Calculated properties

[HSE06 (relaxed in HSE06) + transition-state theory with r2SCAN prefactors] H at an interstitial site in amorphous In-Ga-Zn oxide (In:Ga:Zn = 2:1:3 at. ratio), number of atoms: 162, sample index: 7 (remark: a learned potential made the glass; the activation energy is too high, to judge by measurements): log10(D [cm²/s]) (q = +1, T = 100 °C) = -17.1, log10(D [cm²/s]) (q = +1, T = 200 °C) = -13.9, log10(D [cm²/s]) (q = +1, T = 300 °C) = -11.8, log10(D [cm²/s]) (q = +1, T = 400 °C) = -10.3
[HSE06 + transition-state theory with r2SCAN prefactors] O-vacancy defect in low-density a-InGaZnO4 (5.24 g cm⁻³), number of atoms: 168, sample index: 6 (remark: a learned potential made the glass; not checked against measurements; corrected for the glass's own relaxation): log10(D [cm²/s]) (q = +2, T = 100 °C) = -25.3, log10(D [cm²/s]) (q = +2, T = 200 °C) = -19.8
[HSE06 + transition-state theory with r2SCAN prefactors] interstitial H in amorphous In-Ga oxide (In:Ga = 1:2), mean over samples (remark: a learned potential made the glass; the activation energy is too high, to judge by measurements): log10(D [cm²/s]) (q = +1, T = 100 °C) = -18.9, log10(D [cm²/s]) (q = +1, T = 200 °C) = -15.2
[DD-PBE0 + transition-state theory with r2SCAN prefactors] H interstitial in amorphous In-Hf-O (In:Hf = 5:1), number of atoms: 155, sample index: 6 (remark: a learned potential made the glass; the activation energy is too high, to judge by measurements on In-Ga-Zn oxides): log10(D [cm²/s]) (q = +1, T = 100 °C) = -22.1, log10(D [cm²/s]) (q = +1, T = 200 °C) = -17.4, log10(D [cm²/s]) (q = +1, T = 300 °C) = -14.3, log10(D [cm²/s]) (q = +1, T = 400 °C) = -12.2
[r2SCAN + transition-state theory] a-SnO2 with interstitial H, number of atoms: 156, sample index: 6 (remark: a learned potential made the glass; the activation energy is too high, to judge by measurements on In-Ga-Zn oxides): log10(D [cm²/s]) (q = +1, T = 100 °C) = -19.5, log10(D [cm²/s]) (q = +1, T = 200 °C) = -15.6, log10(D [cm²/s]) (q = +1, T = 300 °C) = -13.2, log10(D [cm²/s]) (q = +1, T = 400 °C) = -11.5
[DD-PBE0 + transition-state theory with r2SCAN prefactors] H at an interstitial site in amorphous In-Al-Zn oxide (In:Al:Zn = 3:1:2 at. ratio), number of atoms: 154, sample index: 5 (remark: a learned potential made the glass; the activation energy is too high, to judge by measurements on In-Ga-Zn oxides): log10(D [cm²/s]) (q = +1, T = 100 °C) = -17.5, log10(D [cm²/s]) (q = +1, T = 200 °C) = -14.2, log10(D [cm²/s]) (q = +1, T = 300 °C) = -12.1, log10(D [cm²/s]) (q = +1, T = 400 °C) = -10.5